| Compound | Space group | Case | Functional | Remark | Result | measured |
|---|---|---|---|---|---|---|
| orthorhombic GeHfSi$_{2}$W$_{2}$ | Amm2 | - | r2SCAN+SOC | - | electronic DOS in a window of about ±0.2 eV centered on the Fermi energy 0.413 states/eV per atom | - |
| MnCo4Ga3 | Pmmm | +2.4% biaxial strain in the (100) plane | PET-OMat-S (machine-learned potential) | - | volume per atom 12.1 A^3/atom | - |
| Ni3B2 | P4/mbm | at 6 GPa | revTPSS | - | electronic DOS in a window of about ±0.2 eV centered on the Fermi energy 0.620 states/eV per atom | - |
| orthorhombic Al$_{3}$Co$_{2}$Fe$_{7}$ | Immm | Immm atomic arrangement with 33% mixed pairs | PET-OMat-S (machine-learned potential) | - | formation energy per atom -0.24 eV atom⁻¹ | - |
| hexagonal BiPbRb | P6$_{3}$mc | +2% biaxial strain parallel to (11$\bar{2}$0) | PET-OMAD-S (machine-learned potential) | - | ΔE vs. the undeformed cell 2.367 meV atom⁻¹; mean in-plane stress σ$_{∥}$ (positive = tensile) 0.485 GPa | - |
| rhombohedral As$_{2}$Ga$_{2}$In$_{5}$Sb$_{5}$ | R3m | - | PET-OMat-S (machine-learned potential) | - | Voigt–Reuss–Hill shear modulus 20.60 GPa; VRH Young's modulus 52.87 GPa; C$_{11}$ 71.93 GPa; C$_{12}$ 27.07 GPa; C$_{13}$ 22.05 GPa; C$_{33}$ 79.60 GPa | - |
| monoclinic Pd$_{4}$Sc$_{3}$Zn$_{2}$ | C2/m | - | DFT (PBEsol) | - | volume per atom 16.4 A^3/atom | - |
| tetragonal GeHfO$_{4}$ | I$\bar{4}$m2 | - | SevenNet-0 (machine-learned potential) | without LO-TO splitting | highest optical phonon frequency at Γ 698 cm^-1 | - |
| Pd5Ge | Cmme | - | MACE-MPA-0 (machine-learned potential) | - | volume per atom 15.2 A^3/atom | - |
| In5GaSe6 | Cm | +2% biaxial strain in the (001) plane | HSE06+D3 | - | volume per atom 30.0 A^3/atom | - |
| SiGe7 | P-4m2 | at 1.5 GPa | r2SCAN meta-GGA | - | volume per atom 22.0 A^3/atom | - |
| tetragonal As$_{2}$Ba$_{2}$Mg$_{2}$O | I4/mmm | - | MS-PBEl | - | electron effective mass m* 0.20 mₑ | - |
| trigonal Al$_{5}$AsGaP$_{5}$ | P3m1 | - | DFT (PBEsol) | - | formation energy per atom -0.52 eV atom⁻¹ | - |
| tetragonal Ca$_{3}$Y | P4/mmm | - | TPSS | - | electronic DOS in a window of about ±0.2 eV centered on the Fermi energy 1.843 states/eV per atom; ⟨v$_{F}$⟩ 1.831 10⁵ m/s | - |
| Au2CuSb | P4/mmm | - | PET-MAD-S 1.6 (machine-learned potential) | without LO-TO splitting | highest optical phonon frequency at Γ 163 cm^-1 | - |
| tetragonal BrO$_{4}$Y$_{3}$ | P4/mmm | - | DFT-LDA | - | computed minimum vertical band gap 1.881 eV | - |
| tetragonal CO$_{2}$ | P4$_{2}$/mnm | at 2 GPa | HSE06+D3 | - | computed minimum vertical band gap 9.039 eV; harmonic mean of the directional hole effective masses 2.487 mₑ; median energy of optical transitions 11.59 eV | - |
| orthorhombic ordered Mg$_{3}$PdAl$_{0.5}$Ga$_{0.5}$ | Pmm2 | +1% strain along the [010] axis, no transverse cell relaxation | HSE06 hybrid DFT | - | electronic DOS in a window of about ±0.2 eV centered on the Fermi energy 0.303 states/eV per atom; uniaxial stress (tension positive) 0.990 GPa | - |
| trigonal Bi$_{2}$LaMgNi$_{2}$ | P$\bar{3}$m1 | - | DFT (PBEsol) | - | electronic DOS in a window of about ±0.2 eV centered on the Fermi energy 0.568 states/eV per atom | - |
| Ga8TeSe4S3 | P3m1 | -1.6% biaxial strain in the (0001) plane | r2SCAN+D3(BJ) | - | computed energy gap 0.53 eV | - |
| hexagonal Cu$_{2}$SY$_{2}$ | P$\bar{6}$m2 | - | DFT-LDA | doubtful: it includes the strain energy of another functional's geometry | formation energy per atom -0.92 eV atom⁻¹ | - |
| fluorite O$_{2}$Zr | - | - | DFT (PBEsol) | - | theoretical density 6.290 g/cm^3; nearest-neighbor distance averaged over all atoms 2.194 Å; a-axis lattice constant 5.067 Å; shortest distance between zirconium and a neighbouring atom 2.194 Å | density 6.09 g/cm³ (cubic fluorite), a = 5.09 Å (cubic, high-temperature phase) |
| monoclinic Ca$_{2}$O$_{6}$RuSc | C2/m | - | DFT (PBEsol) | - | net magnetic moment μ 0.29 μB per atom | - |
| trigonal CaMn$_{2}$Sb$_{2}$ | P$\bar{3}$m1 | +2% biaxial strain parallel to (0001) | DFT (PBEsol) | not the ground state | net magnetic moment μ 1.23 μB per atom | - |
| In4Cd3 | R-3m | at 1.5 GPa | DFT-LDA | - | electronic DOS in a window of about ±0.2 eV centered on the Fermi energy 0.389 states/eV per atom | - |
| hexagonal CaCo$_{5}$ | P6/mmm | - | LDA (VWN) | - | electronic DOS in a window of about ±0.2 eV centered on the Fermi energy 1.666 states/eV per atom; spin polarization near the Fermi level -82.40 %; largest local magnetic moment (spin contribution) 1.695 Bohr magnetons | - |
| trigonal Cu$_{2}$GeSb$_{2}$Sr | P$\bar{3}$m1 | -1% biaxial strain parallel to (0001) | r2SCAN meta-GGA | - | ε$_{zz}$ (z normal to the (0001) plane) 1.454 % | - |
| orthorhombic MoNbW$_{5}$ | Fmm2 | +0.75% biaxial strain parallel to (001) | HSE03 | - | computed energy gap 0.00 eV | - |
| hexagonal CuPdSr$_{4}$Zn$_{2}$ | P$\bar{6}$2m | - | r2SCAN meta-GGA | - | volume per atom 33.1 A^3/atom | - |
| monoclinic Cu$_{2}$S$_{3}$Si | - | shear strain of +3.6% between the [100] and [010] directions | PET-OMat-S (machine-learned potential) | - | ΔE vs. the undeformed cell 2.749 meV atom⁻¹; shearing stress 1.369 GPa | - |
| monoclinic BHfZr | P2$_{1}$/m | P21/m atomic arrangement with 64% mixed pairs | r2SCAN meta-GGA | - | volume per atom 16.6 A^3/atom | - |
| orthorhombic LaPdSiZn$_{2}$ | Imm2 | - | vdW-DF-cx | doubtful: it includes the strain energy of another functional's geometry | formation energy per atom -0.61 eV atom⁻¹ | - |